DFT results

We ran MGGAC on a neutral O interstitial in SnGe4SiN8 (F-43m) (28-atom cell) and found that its calculated width of the largest electronic gap close to EF is 2.120 eV and its calculated energy gap between occupied and unoccupied states is 2.120 eV.
We ran HSE on WC-type HfS and found that its electronic DOS in a window of about ±0.4 eV centered on the Fermi energy is 0.062 states/eV per atom.